Q: What does HSE give for the S–Li complex (SN–LiGa) in hexagonal gallium mononitride (charge +1, spin 1, about Cs symmetry, nucleus: Li with 3 N at 1.88 to 2.13 Å, 1 S at 2.29 Å and 1 Ga at 2.69 Å, part of the defect, 2.12 Å from the atom with the most spin) (remark: rough, as it's sensitive to the k-mesh)?
A: The smallest-magnitude principal value of the ⁷Li hyperfine tensor is 6.40 MHz, the ⁷Li principal hyperfine coupling constant of intermediate magnitude is 9.36 MHz and the ⁷Li principal hyperfine coupling constant of largest magnitude is 14.1 MHz.